compound, space group, case, method, remark, result
AlRu, Pm-3m, Cl-on-Ru substitution, PBEsol, not checked against measurements, "formation energy relative to that of Cl's most stable site (extreme Ru-rich limit, where a native defect costs no energy) 0.83 eV; formation energy relative to that of Cl's most stable site (extreme Al-rich limit, where a native defect costs no energy) 0.00 eV; formation energy relative to that of Cl's most stable site (chemical potentials midway between their two extremes) 0.00 eV"
Mo5Si3, I4/mcm, "chlorine displaced off-center from the molybdenum lattice site, Mo on Wyckoff site 16k", PBEsol, not checked against measurements, "formation energy relative to that of Cl's most stable site (extreme Mo-rich limit, where a native defect costs no energy) 1.29 eV; formation energy relative to that of Cl's most stable site (extreme Si-rich limit, where a native defect costs no energy) 0.13 eV; formation energy relative to that of Cl's most stable site (chemical potentials midway between their two extremes) 0.13 eV"